Simulation summary

At the ωB97X-D3(BJ) level, gaseous WOCl4(NHMe2)⁻ (doublet, anion of: tetrachloro(dimethylamine)oxotungsten) shows a Hirshfeld ρs(O) of -0.04, a lowest Hirshfeld spin population on a single Cl atom of 0.05, a highest Hirshfeld atomic spin density on any Cl atom of 0.06 and a Hirshfeld spin population on the dimethylamine ligand of 0.01. According to ωB97X-D3(BJ), gaseous WOF4(NHMe2)⁻ (doublet, anion of: (dimethylamine)tetrafluorooxotungsten) has a Hirshfeld ρs(O) of -0.03, a spin population (Hirshfeld) of each fluorine atom of 0.05 and a Hirshfeld spin population on the dimethylamine ligand of 0. At the ωB97X-D3(BJ) level, gaseous WOCl4(PMe3)⁻ (doublet, anion of: tetrachlorooxo(trimethylphosphine)tungsten) shows a Hirshfeld ρs(O) of -0.04, a lowest Hirshfeld spin population on a single Cl atom of 0.01, a highest Hirshfeld atomic spin density on any Cl atom of 0.07 and a Hirshfeld spin population of coordinated trimethylphosphine of 0.04.